First-principles data

At the DFT (r2SCAN) level, TiSi2O6 in C2/c shows a nearest neighbours (Si–O) of 1.61 Å and a nearest neighbours (Ti–O) of 1.82 Å.

According to DFT (r2SCAN), SrBi2Al2O7 in R32 has a nearest neighbours (Al–O) of 1.74 Å, a nearest neighbours (Bi–O) of 2.07 Å and a nearest neighbours (Sr–O) of 2.58 Å.

According to DFT (r2SCAN), KBaPO4 in Pnma has a nearest neighbours (P–O) of 1.54 Å, a nearest neighbours (Ba–O) of 2.70 Å and a nearest neighbours (K–O) of 2.85 Å.

According to DFT (r2SCAN), Sc3Ga5O12 in Ia-3d has a nearest neighbours (Ga–O) of 1.83 Å and a nearest neighbours (Sc–O) of 2.25 Å.

At the DFT (r2SCAN) level, Bi2Ru2O7 in Fd-3m shows a nearest neighbours (Ru–O) of 2.00 Å and a nearest neighbours (Bi–O) of 2.24 Å.

At the DFT (r2SCAN) level, Pr4O4Se3 in Amm2 shows a nearest neighbours (Pr–O) of 2.33 Å and a nearest neighbours (Se–Se) of 2.48 Å.

At the r2SCAN+rVV10 level, Zn3In2S6 in P3m1 shows a nearest neighbours (Zn–S) of 2.24 Å and a nearest neighbours (In–S) of 2.45 Å.

According to r2SCAN+U, AgV(SO4)2 in R-3 has a nearest neighbours (S–O) of 1.45 Å, a nearest neighbours (V–O) of 2.01 Å and a nearest neighbours (Ag–O) of 2.78 Å.

According to r2SCAN+U, Ag2NiPdO4 in P2/m has a nearest neighbours (Pd–O) of 2.01 Å, a nearest neighbours (Ni–O) of 2.05 Å and a nearest neighbours (Ag–O) of 2.07 Å.

At the DFT (r2SCAN) level, Ti2PbC in P63/mmc shows a nearest neighbours (Ti–C) of 2.15 Å and a nearest neighbours (Ti–Pb) of 3.04 Å.

At the r2SCAN+U level, Ag3MnF7 in Cm shows a nearest neighbours (Mn–F) of 1.85 Å and a nearest neighbours (Ag–F) of 2.10 Å.

At the r2SCAN+U level, CaNi2F6 in P-31m shows a nearest neighbours (Ni–F) of 2.01 Å and a nearest neighbours (Ca–F) of 2.28 Å.

According to DFT (r2SCAN), monoclinic AgSCN has a nearest neighbours (C–N) of 1.17 Å, a nearest neighbours (C–S) of 1.64 Å and a nearest neighbours (Ag–N) of 2.14 Å.

At the DFT (r2SCAN) level, Cu2InAlSe2S2 in P1 shows a nearest neighbours (Al–S) of 2.28 Å, a nearest neighbours (Cu–S) of 2.28 Å, a nearest neighbours (Al–Se) of 2.40 Å and a nearest neighbours (In–S) of 2.50 Å.

At the DFT (r2SCAN) level, monoclinic CaC2-III shows a nearest neighbours (C–C) of 1.25 Å and a nearest neighbours (Ca–C) of 2.56 Å.

According to DFT (r2SCAN), x-Ca2SiO4 has a nearest neighbours (Si–O) of 1.62 Å and a nearest neighbours (Ca–O) of 2.21 Å.